Relaxed structures from a DFT study of Nb on Si's site in SiC (P63mc); 4H polytype, quasi-cubic (k) Si site, neutral

They can include metastable forms, forms that only their symmetry keeps from distorting, and reference structures, such as a clean host or a free molecule. Many lattices were held, and may come from another functional.

A supercell with the defect (36 C, 1 Nb and 35 Si atoms, net moment 1 μB), relaxed in r2SCAN:
72
Lattice="9.228 0 0 4.614 7.9917 0 0 0 10.0714" pbc="T T T"
Si 3.101 0.002 0.007
Si 6.116 0 0.008
Si 1.555 2.671 0.004
Si 4.615 2.663 0
Si 7.674 2.702 0.01
Si 3.074 5.304 0.005
Si 6.172 5.299 0.008
C 1.538 2.66 1.89
C 4.615 2.663 1.887
C 7.692 2.667 1.896
C 3.076 5.326 1.891
C 6.153 5.331 1.894
C 9.229 5.327 1.883
C 7.685 7.99 1.892
C 10.762 7.989 1.894
C 9.21 0.001 1.993
Si 3.076 1.775 2.518
Si 6.151 1.776 2.521
Si 9.23 1.776 2.54
Si 4.615 4.438 2.519
Si 7.692 4.443 2.522
Si 10.765 4.437 2.516
Si 6.144 7.108 2.533
Si 9.225 7.101 2.519
Si 12.297 7.098 2.544
C 3.075 1.776 4.411
C 6.151 1.775 4.414
C 9.225 1.783 4.435
C 4.613 4.439 4.412
C 7.693 4.442 4.408
C 10.763 4.44 4.403
C 6.152 7.102 4.43
C 9.226 7.099 4.406
C 12.291 7.098 4.439
Si 4.613 2.663 5.038
Si 7.688 2.671 5.034
Si 10.766 2.67 5.031
Si 6.156 5.324 5.031
Si 9.229 5.327 5.034
Si 12.297 5.322 5.033
Si 7.695 7.988 5.029
Si 10.757 7.988 5.035
Si 9.223 0 5.05
C 4.615 2.663 6.93
C 7.689 2.675 6.913
C 10.77 2.676 6.908
C 6.165 5.318 6.908
C 9.231 5.327 6.922
C 12.296 5.318 6.911
C 7.704 7.985 6.906
C 10.756 7.988 6.914
C 4.616 7.99 6.975
Si 1.581 0.909 7.528
Si 7.654 0.909 7.532
Si 9.231 3.55 7.55
Si 4.617 6.168 7.529
Si 7.693 6.215 7.549
Si 10.77 6.216 7.55
Si 4.614 0.885 7.558
Si 3.075 3.551 7.557
Si 6.155 3.553 7.558
C 1.692 0.962 9.377
C 7.517 0.998 9.391
C 9.233 3.548 9.446
C 3.074 3.551 9.45
C 4.634 6.031 9.382
C 7.696 6.214 9.446
C 10.777 6.218 9.446
C 4.612 0.885 9.45
C 6.154 3.554 9.451
Nb 9.185 0.003 9.947
Si 9.235 5.327 10.069

A supercell with the defect (128 C, 1 Nb and 127 Si atoms, net moment 1 μB), relaxed in r2SCAN:
256
Lattice="12.304 0 0 6.152 10.6556 0 0 0 20.1428" pbc="T T T"
Si 1.567 2.711 0.008
Si 4.62 2.667 0
Si 7.686 2.663 -0.002
Si 10.739 2.682 0.001
Si 9.226 5.327 0.002
Si 12.3 5.326 0.001
Si 15.378 5.331 0.004
Si 4.592 7.952 0.003
Si 7.692 7.96 0
Si 10.764 7.987 0.001
Si 13.833 7.985 0
Si 9.286 10.653 0.009
Si 12.306 10.651 0.005
Si 15.331 10.652 0.004
C 4.615 2.664 1.888
C 7.69 2.663 1.887
C 10.763 2.665 1.888
C 13.846 2.672 1.895
C 6.152 5.329 1.887
C 9.228 5.328 1.89
C 12.303 5.327 1.89
C 15.38 5.332 1.892
C 4.613 7.992 1.89
C 7.689 7.989 1.888
C 10.765 7.991 1.89
C 13.841 7.991 1.889
C 9.237 10.654 1.895
C 12.307 10.653 1.893
C 15.379 10.654 1.891
C 0.015 0.012 1.982
Si 3.079 1.778 2.523
Si 6.154 1.776 2.52
Si 9.229 1.776 2.52
Si 12.304 1.787 2.538
Si 4.615 4.442 2.519
Si 7.691 4.441 2.518
Si 10.765 4.442 2.522
Si 13.845 4.446 2.526
Si 6.152 7.105 2.52
Si 9.229 7.103 2.522
Si 12.304 7.104 2.521
Si 15.381 7.106 2.524
Si 7.697 9.764 2.536
Si 10.772 9.767 2.527
Si 13.844 9.766 2.525
Si 16.924 9.771 2.524
C 3.079 1.779 4.417
C 6.156 1.778 4.414
C 9.233 1.779 4.415
C 12.309 1.793 4.431
C 4.617 4.443 4.413
C 7.693 4.442 4.412
C 10.769 4.444 4.415
C 13.846 4.446 4.418
C 6.156 7.108 4.414
C 9.232 7.105 4.415
C 12.307 7.106 4.414
C 15.383 7.107 4.416
C 7.706 9.766 4.43
C 10.773 9.769 4.418
C 13.846 9.769 4.417
C 16.919 9.769 4.421
Si 0.006 0.004 5.034
Si 3.083 0.001 5.044
Si 6.156 0.002 5.039
Si 9.231 0.002 5.04
Si 1.542 2.67 5.045
Si 4.617 2.666 5.038
Si 7.693 2.665 5.037
Si 10.768 2.669 5.043
Si 3.079 5.331 5.039
Si 6.154 5.33 5.036
Si 9.229 5.329 5.037
Si 12.306 5.33 5.039
Si 4.617 7.994 5.04
Si 7.695 7.992 5.043
Si 10.769 7.993 5.039
Si 13.844 7.993 5.039
C 0.002 0.002 6.925
C 3.08 0.002 6.93
C 6.154 0.002 6.926
C 9.229 0.002 6.927
C 1.542 2.667 6.93
C 4.616 2.665 6.925
C 7.691 2.665 6.925
C 10.766 2.666 6.929
C 3.078 5.329 6.926
C 6.153 5.329 6.924
C 9.228 5.328 6.925
C 12.305 5.329 6.926
C 4.616 7.992 6.927
C 7.691 7.991 6.929
C 10.767 7.992 6.926
C 13.843 7.992 6.925
Si 1.539 0.888 7.556
Si 4.615 0.889 7.557
Si 7.691 0.888 7.556
Si 10.767 0.888 7.556
Si 3.078 3.553 7.557
Si 6.153 3.552 7.554
Si 9.228 3.552 7.557
Si 12.305 3.552 7.557
Si 4.615 6.216 7.556
Si 7.69 6.215 7.556
Si 10.766 6.215 7.555
Si 13.843 6.216 7.555
Si 6.153 8.881 7.556
Si 9.228 8.88 7.556
Si 12.304 8.88 7.555
Si 15.381 8.88 7.555
C 1.536 0.886 9.45
C 7.689 0.887 9.449
C 10.765 0.886 9.449
C 6.151 3.55 9.448
C 9.226 3.55 9.45
C 12.302 3.55 9.449
C 4.613 6.215 9.449
C 7.688 6.214 9.449
C 10.764 6.214 9.447
C 13.841 6.214 9.447
C 6.15 8.879 9.449
C 9.226 8.878 9.449
C 12.302 8.878 9.447
C 15.378 8.878 9.448
C 4.613 0.887 9.45
C 3.075 3.55 9.45
Si -0.001 -0.001 10.072
Si 3.075 -0.001 10.072
Si 6.151 0 10.07
Si 1.537 2.663 10.072
Si 4.614 2.663 10.072
Si 7.689 2.663 10.071
Si 10.766 2.663 10.072
Si 3.076 5.327 10.07
Si 6.151 5.327 10.071
Si 9.227 5.327 10.07
Si 12.303 5.327 10.069
Si 4.613 7.992 10.071
Si 7.689 7.991 10.072
Si 10.765 7.991 10.069
Si 13.841 7.991 10.069
Si 15.38 10.654 10.071
C -0.001 -0.001 11.96
C 3.075 -0.001 11.96
C 6.151 0 11.956
C 1.537 2.663 11.96
C 4.614 2.664 11.959
C 7.689 2.663 11.958
C 10.766 2.663 11.96
C 3.076 5.327 11.956
C 6.151 5.327 11.958
C 9.227 5.327 11.956
C 12.303 5.328 11.956
C 4.613 7.992 11.959
C 7.689 7.992 11.96
C 10.766 7.991 11.955
C 13.84 7.99 11.954
C 15.38 10.654 11.959
Si 3.077 1.777 12.588
Si 6.152 1.776 12.589
Si 9.227 1.776 12.587
Si 12.304 1.774 12.591
Si 4.614 4.44 12.589
Si 7.69 4.44 12.588
Si 10.766 4.441 12.585
Si 13.842 4.441 12.585
Si 6.152 7.103 12.587
Si 9.229 7.103 12.585
Si 12.304 7.103 12.586
Si 15.378 7.103 12.584
Si 7.688 9.769 12.591
Si 10.767 9.766 12.585
Si 13.841 9.766 12.584
Si 16.92 9.769 12.591
C 3.078 1.777 14.481
C 6.153 1.776 14.483
C 9.228 1.777 14.479
C 12.305 1.774 14.489
C 4.614 4.441 14.482
C 7.691 4.44 14.482
C 10.767 4.443 14.476
C 13.842 4.443 14.477
C 6.152 7.104 14.479
C 9.232 7.103 14.476
C 12.304 7.104 14.48
C 15.376 7.103 14.474
C 7.689 9.77 14.489
C 10.768 9.766 14.476
C 13.839 9.765 14.474
C 16.921 9.77 14.489
Si 0 0 15.124
Si 4.614 2.664 15.107
Si 7.69 2.663 15.106
Si 10.764 2.669 15.097
Si 13.844 2.669 15.098
Si 6.152 5.328 15.106
Si 9.228 5.328 15.102
Si 12.303 5.328 15.103
Si 15.378 5.328 15.102
Si 7.694 7.987 15.097
Si 10.766 7.99 15.103
Si 13.839 7.99 15.102
Si 16.911 7.986 15.096
Si 9.234 10.654 15.098
Si 12.304 10.653 15.102
Si 15.372 10.652 15.096
C 4.613 2.663 16.996
C 7.689 2.662 16.995
C 10.762 2.675 16.977
C 13.844 2.675 16.981
C 6.15 5.327 16.994
C 9.228 5.327 16.989
C 12.302 5.326 16.992
C 15.376 5.327 16.988
C 7.699 7.982 16.976
C 10.764 7.99 16.992
C 13.837 7.988 16.99
C 16.902 7.98 16.974
C 15.362 10.647 16.974
C 9.239 10.651 16.98
C 12.302 10.651 16.988
C 18.453 10.653 17.049
Si 1.577 0.909 17.604
Si 4.62 0.885 17.625
Si 7.68 0.883 17.623
Si 10.716 0.908 17.6
Si 12.301 3.549 17.62
Si 3.077 3.557 17.625
Si 6.151 3.551 17.626
Si 9.224 3.555 17.623
Si 4.606 6.209 17.623
Si 7.691 6.21 17.623
Si 10.763 6.213 17.623
Si 13.838 6.213 17.623
Si 6.146 8.825 17.6
Si 9.225 8.877 17.62
Si 12.3 8.877 17.623
Si 15.373 8.875 17.619
C 4.646 0.888 19.519
C 7.659 0.885 19.516
C 1.732 0.995 19.466
C 10.588 0.96 19.451
C 12.3 3.542 19.517
C 3.092 3.577 19.519
C 6.152 3.551 19.518
C 9.215 3.567 19.517
C 4.597 6.191 19.516
C 7.698 6.197 19.517
C 10.763 6.212 19.518
C 13.836 6.21 19.519
C 6.129 8.694 19.45
C 9.221 8.878 19.516
C 12.297 8.875 19.519
C 15.369 8.872 19.516
Nb 0.036 0.029 20.007
Si 6.15 5.325 20.141

A supercell with the defect (36 C, 1 Nb and 35 Si atoms, net moment 1 μB), relaxed in HSE06 with r2SCAN's correction to the forces for the k-mesh:
72
Lattice="9.2062 0 0 4.6031 7.9728 0 0 0 10.0483" pbc="T T T"
Si 3.08 0.007 0.005
Si 6.101 0.006 0.008
Si 1.547 2.657 0.003
Si 7.656 2.706 0.013
Si 3.064 5.287 0.006
Si 6.169 5.28 0.011
C 3.062 0 1.886
C 6.132 -0.001 1.89
C 1.534 2.65 1.885
C 4.605 2.657 1.882
C 7.676 2.662 1.894
C 3.069 5.31 1.888
C 6.143 5.317 1.893
C 9.21 5.315 1.879
C 13.782 7.963 1.974
Si 3.073 1.773 2.511
Si 6.141 1.776 2.515
Si 9.212 1.765 2.526
Si 4.608 4.43 2.514
Si 7.68 4.435 2.519
Si 10.742 4.427 2.509
Si 6.13 7.097 2.522
Si 9.204 7.088 2.512
Si 12.266 7.081 2.54
C 3.076 1.778 4.4
C 6.144 1.778 4.404
C 9.21 1.779 4.42
C 4.61 4.435 4.402
C 7.683 4.438 4.399
C 10.743 4.434 4.393
C 6.142 7.091 4.417
C 9.21 7.089 4.394
C 12.266 7.085 4.431
Si 3.076 0 5.015
Si 6.131 0.001 5.023
Si 9.202 0 5.039
Si 4.607 2.661 5.026
Si 7.675 2.668 5.02
Si 10.744 2.666 5.016
Si 6.147 5.315 5.018
Si 9.211 5.319 5.022
Si 12.271 5.311 5.022
C 4.607 2.658 6.914
C 7.675 2.671 6.895
C 10.746 2.672 6.888
C 3.065 5.307 6.897
C 6.154 5.307 6.892
C 9.214 5.317 6.907
C 7.689 7.967 6.886
C 10.733 7.972 6.9
C 0.005 -0.001 6.963
Si 1.58 0.908 7.508
Si 4.602 0.883 7.54
Si 7.635 0.909 7.514
Si 3.068 3.541 7.54
Si 6.141 3.543 7.542
Si 9.21 3.543 7.533
Si 4.609 6.15 7.512
Si 7.676 6.2 7.532
Si 10.747 6.202 7.533
C 4.592 0.88 9.428
C 1.663 0.951 9.352
C 7.498 1.01 9.373
C 3.06 3.536 9.428
C 6.137 3.542 9.43
C 9.21 3.542 9.424
C 4.633 5.996 9.366
C 7.677 6.199 9.424
C 10.754 6.206 9.424
Nb 13.734 7.944 9.901
Si 4.602 2.657 10.047
Si 9.216 5.318 10.045

A supercell with the defect (36 C, 1 Nb and 35 Si atoms, net moment 1 μB), relaxed in PBEsol with r2SCAN's correction to the forces for the k-mesh:
72
Lattice="9.2371 0 0 4.6185 7.9995 0 0 0 10.0796" pbc="T T T"
Si 1.551 2.677 0.007
Si 4.616 2.665 0
Si 7.683 2.7 0.011
Si 3.07 5.311 0.009
Si 6.174 5.306 0.01
Si 7.722 7.996 0.009
Si 10.741 7.991 0.01
C 1.541 2.663 1.893
C 4.62 2.665 1.888
C 7.7 2.668 1.897
C 3.079 5.33 1.894
C 6.16 5.334 1.896
C 9.239 5.331 1.885
C 7.696 7.997 1.895
C 10.775 7.996 1.897
C 13.844 7.997 1.972
Si 3.084 1.779 2.521
Si 6.161 1.779 2.522
Si 9.243 1.779 2.535
Si 4.622 4.444 2.521
Si 7.703 4.448 2.524
Si 10.779 4.444 2.52
Si 6.156 7.115 2.532
Si 9.238 7.109 2.522
Si 12.315 7.106 2.539
C 3.086 1.785 4.415
C 6.165 1.784 4.417
C 9.242 1.791 4.434
C 4.625 4.451 4.416
C 7.707 4.454 4.411
C 10.78 4.452 4.408
C 6.165 7.117 4.431
C 9.242 7.113 4.409
C 12.313 7.114 4.437
Si 3.088 0.001 5.033
Si 6.153 0.001 5.037
Si 4.622 2.671 5.042
Si 7.7 2.678 5.036
Si 10.78 2.677 5.034
Si 6.166 5.334 5.034
Si 9.242 5.337 5.04
Si 12.313 5.332 5.036
Si 9.236 0.005 5.051
C 4.621 2.666 6.935
C 7.698 2.678 6.917
C 10.782 2.678 6.914
C 6.172 5.325 6.915
C 9.241 5.332 6.929
C 12.309 5.325 6.917
C 7.713 7.993 6.912
C 10.766 7.996 6.919
C 4.621 7.998 6.977
Si 1.578 0.906 7.532
Si 7.662 0.907 7.533
Si 4.62 6.176 7.535
Si 4.617 0.884 7.564
Si 3.077 3.553 7.564
Si 6.159 3.554 7.564
Si 9.238 3.55 7.555
Si 7.698 6.219 7.556
Si 10.778 6.22 7.556
C 1.687 0.959 9.387
C 7.524 0.984 9.393
C 4.625 6.044 9.394
C 4.613 0.881 9.458
C 9.236 3.546 9.453
C 3.071 3.551 9.458
C 6.154 3.552 9.457
C 7.696 6.215 9.454
C 10.777 6.216 9.453
Nb 9.203 0.012 9.945
Si 9.239 5.329 10.077
